{"compound": "corundum (aluminum(III) oxide)", "system": "point defect Tc_Al, charge +3, spin 1/2, about C1 symmetry, nucleus: O with 3 Al at 1.92 to 2.10 Å and 1 Tc at 1.97 Å, 1.97 Å from the atom with the most spin", "method": "PBEsol on HSE06 geometries", "a_iso(¹⁷O) [MHz]": -3.09, "axial component of the ¹⁷O hyperfine tensor, (A∥ − A_iso)/2 [MHz]": -8.74, "¹⁷O quadrupolar coupling constant C_Q [MHz]": 3.12, "integrated spin magnetization in the atom's Voronoi volume [electrons]": 0.056}
{"compound": "monoclinic HfO2", "space_group": "P21/c", "system": "In on Hf's site next to Ti on Hf's site, charge 0, spin 1/2, about C1 symmetry, nucleus: O with 3 Hf at 2.04 to 2.15 Å, 2.67 Å from the atom with the most spin", "method": "HSE06 hybrid DFT", "remark": "a lower, rearranged state exists", "a_iso(¹⁷O) [MHz]": -9.61, "axial component of the ¹⁷O hyperfine tensor, (A∥ − A_iso)/2 [MHz]": -8.53, "¹⁷O quadrupolar coupling constant C_Q [MHz]": 0.87, "η": 0.78, "integrated spin magnetization in the atom's Voronoi volume [electrons]": 0.048, "spin-up minus spin-down s occupation in the atom's PAW sphere [electrons]": 0.002}